* Li3Sc3C2Cl4 (space group P-3m1): r²SCAN net spin moment 0.00 μ_B/atom
* Ba2FeRuO6 (space group R3m): r²SCAN net spin moment 0.00 μ_B/atom
* BaSi3P2S4 (space group P1): r2SCAN+rVV10 net spin moment 0.00 μ_B/atom
* VO(PO4) (space group P-1): r2SCAN+rVV10 net spin moment 0.00 μ_B/atom
* RbNbO3 (space group Cmcm): r²SCAN net spin moment 0.00 μ_B/atom
* RbAuS (space group Pmma): r²SCAN net spin moment 0.00 μ_B/atom
* Sr2BiTaO6 (space group R3): HSE net spin moment 0.00 μ_B/atom
* K2CaBeF6 (space group Fm-3m): r2SCAN+rVV10 net spin moment 0.00 μ_B/atom